When Re substituting for Mo (12-fold site) in Mo3Al8 (C2/m) (1 in 9) is calculated with r²SCAN, the average DOS within approximately ±0.4 eV of the Fermi level is 0.215 states/eV per atom.
When the (11-20) surface plane of magnesium indium vanadium chloride (MgInVCl6) (P312, no. 149) (6.3 Å slab) is calculated with optB88-vdW, the maximum spin magnetic moment on a single atom is 1.946 μ_B.
We ran optPBE-vdW on Hf2Ti2Se5Te3 (Pm, no. 6) and found that its average DOS within approximately ±0.4 eV of the Fermi level is 0.382 states/eV per atom.
We ran r²SCAN+rVV10 on Sn substituting for Al in La3Al2O7 (I4/mmm) (1 in 8) and found that its ΔE_sub is 7.0 eV.
When neutral interstitial Ba (Ba_i) in NaBaHgBi intermetallic (F-43m, no. 216) (32-atom supercell, referenced to the pure elements) is calculated with r²SCAN, the formation energy is 1.2 eV.
When LaYCu2 (Fm-3m) is calculated with HSE06, the average DOS within approximately ±0.4 eV of the Fermi level is 0.653 states/eV per atom.
When barium gold phosphide (Ba2AuP) (R3m, no. 160) is calculated with r²SCAN+SOC (remark: doubtful), the direction-averaged hole mass mh (harmonic mean) is 2.401 m₀.
We ran r²SCAN on Cd at the Y position (Cd_Y) in strontium yttrium copper sulfide (SrYCuS3) (Cmcm, no. 63) (1/6 substitution) and found that its a-axis length is 3.920 Å, its b is 13.04 Å, its unit-cell edge length c is 10.25 Å, its average distance from the impurity site to the 6 nearest atoms is 2.744 Å and its relative change in volume per atom is 0.121 %.